First-principles data

formula  symmetry  system  method  remark  result
TiAu2  No. 139  under biaxial strain of +1.5% in the (110) plane, other dimensions fixed  AM05  -  mean carrier speed at the Fermi energy 1.918 10⁵ m/s
VPd3  Pm-3m  -0.5% biaxial strain in the (001) plane  WC  doubtful  mean carrier speed at the Fermi energy 2.094 10⁵ m/s
Sc2OsPd  P4/mmm  on the lattice of Sc2OsNi  PBEsol  doubtful  mean carrier speed at the Fermi energy 5.590 10⁵ m/s
AgCu  P4/mmm  +2% uniaxial strain along [100], other dimensions held  AM05  doubtful  mean carrier speed at the Fermi energy 11.65 10⁵ m/s
Ba2ZnMg  Imm2  on the lattice of Ba2ZnAl  HSE06  -  mean carrier speed at the Fermi energy 3.787 10⁵ m/s
NiCuIn2  No. 187  -  LDA  doubtful  mean carrier speed at the Fermi energy 5.506 10⁵ m/s
VAu  No. 221  -  TM  -  mean carrier speed at the Fermi energy 4.169 10⁵ m/s; electron spin polarization in an energy window around EF 23.55 %; maximum site-projected spin moment 1.969 μ_B; total energy with respect to the P21/m structure 162.6 meV per atom
TaZnGa2  No. 123  in the TaZnAl2 lattice  r2SCAN  doubtful  mean carrier speed at the Fermi energy 6.386 10⁵ m/s